Simulation summary

Within r2SCAN, an O atom (bonded to 2 In and 2 Zn; 3.12 Å from the defect) at interstitial H (charge +1; as a hydroxyl; nearest metals Zn at 2.3 Å, Ga at 2.5 Å, Zn at 2.6 Å, Ga at 2.7 Å and Zn at 3.4 Å) in amorphous InGaZnO4 (remark: such values missed their lab check; a learned potential made the glass) is found to have a ¹⁷O C_Q of 1.55 MHz and an EFG asymmetry parameter η of 0.35.